With DD-PBE0, we obtain for K2CO3 (P63/mcm) a theoretical minimum direct band gap of 8.454 eV. With r2SCAN meta-GGA, we obtain for SnSi3 (R3m) a theoretical minimum direct band gap of 0.645 eV. Calculations on HfSnS3Se (Cm) (same cell size and shape as HfPtS3Se) with HISS yield a theoretical minimum direct band gap of 2.194 eV. Calculations on beta-oxalic acid (C2H2O4) (pressurized to 1 GPa) with TASK yield a theoretical minimum direct band gap of 4.210 eV. Calculations on MgHg2Zn2Se5 (I-4m2) with GW (G0W0 from r2SCAN) yield a theoretical minimum direct band gap of 1.348 eV. With HSE06 hybrid DFT, we obtain for LiTaPtZn (F-43m) a theoretical minimum direct band gap of 1.544 eV. Calculations on ScPbIO6 (P312) with HSE06 hybrid DFT yield a theoretical minimum direct band gap of 3.559 eV. With PBEsol+SOC, we obtain for MgMoTeO6 (P312) (same cell size and shape as MgMnTeO6) a theoretical minimum direct band gap of 0.965 eV. With GW (G0W0 from r2SCAN), we obtain for Pb6CdSe7 (I4/mmm) (+1% isotropic strain within the (110) plane) a theoretical minimum direct band gap of 0.997 eV. With PBEsol+D3(BJ), we obtain for Ca6Sn2O (Fm-3m) a theoretical minimum direct band gap of 0.330 eV. Calculations on beta-Ga2O3 (C2/m) (+2% biaxial strain in the (001) plane) with HSE06 hybrid DFT yield a theoretical minimum direct band gap of 3.884 eV. Measurements on unstrained Ga2O3 (β, C2/m) find a smallest direct gap of 4.9 eV (ARPES). With HSE06 hybrid DFT, we obtain for CsAgSeF6 (P312) a theoretical minimum direct band gap of 5.600 eV.